With r2SCAN meta-GGA, we obtain for an In atom (bonded to 5 O at 2.02 to 2.53 Å) in low-density amorphous InGaZnO$_4$ (5.24 g/cm³) (defect-free, melt-quenched sample 3) (remark: such values missed their lab check, which had only other elements; a learned potential made the glass) a ¹¹⁵In NMR quadrupolar coupling parameter C_Q of -391 MHz and a η (EFG) of 0.40.